{"compound": "vacancy-ordered double perovskite I6Rb2Te", "space_group": "P4/mnc", "system": "neutral I vacancy (VI) (5-fold site), vs. pure elements, 36 atoms/cell", "method": "LDA", "remark": "doubtful: it includes the strain energy of another functional's geometry", "energy of formation [eV]": 1.6}
{"compound": "Cu3Ni (11-20)", "space_group": "R-3m", "system": "film 6.2 angstroms in thickness", "method": "r2SCAN", "WF [eV]": 4.4}
{"compound": "AlGa3N2P2", "space_group": "P1", "system": "neutral Al vacancy (VAl) (4-fold site), 32-atom supercell", "method": "rev-vdW-DF2", "calculated ε(lowest unoccupied) − ε(highest occupied) [eV]": 0.000}
{"compound": "ordered Sc2S2.5Se0.5 (010)", "space_group": "C2/m", "system": "film 7.4 angstroms in thickness", "method": "r2SCAN", "VBM depth below vacuum [eV]": 6.3}
{"compound": "Al4Te4BrClI2", "space_group": "P1", "method": "LDA", "remark": "doubtful: it includes the strain energy of another functional's geometry", "energy relative to the composition-weighted average of Al2Te2ClI and Al2Te2BrI in their Cm forms [meV/atom]": 0.349}
{"compound": "Ir2PdZn4", "space_group": "I4/mmm", "system": "neutral Ir vacancy (VIr), 28-atom supercell", "method": "PBEsol", "electronic DOS in a window of about ±0.4 eV centered on the Fermi energy [states/eV per atom]": 0.307}
{"compound": "In3La3Zn8", "space_group": "C2/m", "system": "Cd dopant on an In site (CdIn) (8-fold site), site fraction 1/6", "method": "r2SCAN+SOC", "electronic DOS in a window of about ±0.4 eV centered on the Fermi energy [states/eV per atom]": 0.485}
{"compound": "MgPbS2 (100)", "space_group": "C2/m", "system": "film 22.5 angstroms in thickness", "method": "PBEsol", "VBM depth below vacuum [eV]": 4.4}
{"compound": "Al5GaN4P2", "space_group": "Cm", "system": "Ge dopant on a P site (GeP) (site 2 of 2), site fraction 1/8", "method": "HSE06", "remark": "doubtful: a missing or small moment may come from starting with too little spin, or none", "calculated largest spacing between adjacent energy levels near the Fermi level [eV]": 0.363, "calculated ε(lowest unoccupied) − ε(highest occupied) [eV]": 0.000, "M_tot per cell [μB]": 0.000, "maximum local spin moment [μB]": 0.000}
{"compound": "SnGe3", "space_group": "I-42d", "system": "neutral H interstitial, 32-atom cell", "method": "r2SCAN", "electronic DOS in a window of about ±0.4 eV centered on the Fermi energy [states/eV per atom]": 0.142}
{"compound": "AgCl6CrTl2", "space_group": "C2/m", "system": "In dopant on a Tl site (InTl), site fraction 1/8", "method": "PBEsol", "M_tot per cell [μB]": 12, "maximum local spin moment [μB]": 2.740}
{"compound": "pyrochlore Ir2O7Y2", "system": "N dopant on an O site (NO) (next to 2 Ir), site fraction 1/28", "method": "MACE-MPA-0 (machine-learned potential)", "substitution energy E_sub [eV]": 3.2}
{"compound": "BiLa6Sn", "space_group": "P4/mmm", "method": "HISS", "electronic DOS in a window of about ±0.4 eV centered on the Fermi energy [states/eV per atom]": 1.019}
{"compound": "C3Hf5N3Ti", "space_group": "P3m1", "system": "neutral N vacancy (VN) (site 3 of 3), vs. pure elements, 36 atoms/cell", "method": "r2SCAN+rVV10+SOC", "remark": "doubtful: it includes the strain energy of another functional's geometry", "energy of formation [eV]": 3.7}
{"compound": "Al3Ga2SnSr5", "space_group": "P-6m2", "system": "neutral Al vacancy (VAl), vs. pure elements, 33 atoms/cell", "method": "r2SCAN+SOC", "remark": "doubtful: it includes the strain energy of another functional's geometry", "energy of formation [eV]": 1.7}
{"compound": "Cd3ZnSn2O8", "space_group": "Pm", "system": "neutral Sn vacancy (site 1 of 2), 28-atom cell", "method": "HSE06", "remark": "doubtful", "calculated largest spacing between adjacent energy levels near the Fermi level [eV]": 0.741}
{"compound": "ordered Mg0.75Zn0.25Se", "space_group": "I-42m", "method": "PBEsol", "G_VRH [GPa]": 17.26, "E_Hill [GPa]": 46.60, "elastic stiffness c11 [GPa]": 65.25, "elastic stiffness c12 [GPa]": 44.91, "elastic stiffness c13 [GPa]": 45.10, "elastic stiffness c33 [GPa]": 64.85}
{"compound": "Co4Ge6Hf", "space_group": "I-42m", "system": "Sb dopant on a Ge site (SbGe) (site 1 of 2), site fraction 1/18", "method": "PBEsol", "electronic DOS in a window of about ±0.4 eV centered on the Fermi energy [states/eV per atom]": 0.552}
{"compound": "Rh5RuY6 (010)", "space_group": "Cmmm", "system": "film 21.5 angstroms in thickness", "method": "HSE06", "calculated band-gap energy [eV]": 0.0}
{"compound": "B4YZr", "space_group": "P6/mmm", "method": "PBEsol", "ΔE_f [eV per atom]": -0.9}
{"compound": "AlGa2Hf2", "space_group": "P4/mbm", "system": "Sc dopant on a Hf site (ScHf), site fraction 1/16", "method": "HSE06", "substitution energy E_sub [eV]": -0.5}
{"compound": "CrGdO4 (110)", "space_group": "I41/amd", "system": "film 5.1 angstroms in thickness", "method": "r2SCAN", "VBM depth below vacuum [eV]": 5.3}
{"compound": "Rh3V2 (010)", "space_group": "Immm", "system": "film 5.4 angstroms in thickness", "method": "PBEsol", "remark": "doubtful: the cells may differ in a second way, such as a distortion that only some of them made, so their differences needn't come from the stated change", "minimum distance between any two atoms [Å]": 2.500}
{"compound": "Al2AsIn3Sb4", "space_group": "C2", "method": "HISS", "calculated E_g^dir [eV]": 1.328}
{"compound": "MoS8TaW2", "space_group": "Cm", "system": "neutral Mo on the W site (MoW) (site 2 of 2), 24-atom supercell", "method": "r2SCAN+D3(BJ)", "mean outward NN displacement Δr around the defect [Å]": 0.003, "greatest distance moved by any host atom [Å]": 0.008}
{"compound": "Al7La2Mg", "space_group": "P-4m2", "method": "r2SCAN", "a [Å]": 4.385, "lattice constant c [Å]": 11.35}
{"compound": "Al10As8BiP", "space_group": "P-4", "method": "HSE06", "calculated band-gap energy [eV]": 1.8}
{"compound": "As6BGa5", "space_group": "Cm", "method": "PBEsol", "calculated largest spacing between adjacent energy levels near the Fermi level [eV]": 0.228, "calculated ε(lowest unoccupied) − ε(highest occupied) [eV]": 0.228}
{"compound": "CsK3Au4", "space_group": "Im-3m", "method": "PBEsol", "V/N [A^3/atom]": 31}
{"compound": "CaO3Sn", "system": "thin film exposing the (110) face, about 12 Å thick, orientation given in the ordered crystal's axes, with strontium in place of the outermost calcium", "method": "HSE06", "remark": "doubtful: the cells may differ in a second way, such as a distortion that only some of them made, so their differences needn't come from the stated change", "VBM depth below vacuum [eV]": 6.2}
{"compound": "Ag3Ba2MgSn4", "space_group": "P-4m2", "system": "neutral Mg on the Ag site (MgAg) (5-fold site), vs. pure elements, 30 atoms/cell", "method": "SG4", "remark": "doubtful: it includes the strain energy of another functional's geometry", "energy of formation [eV]": -0.1}
{"compound": "SrB2NbO6", "space_group": "R-3", "system": "neutral O vacancy, 30-atom cell", "method": "HISS", "electronic DOS in a window of about ±0.4 eV centered on the Fermi energy [states/eV per atom]": 0.163}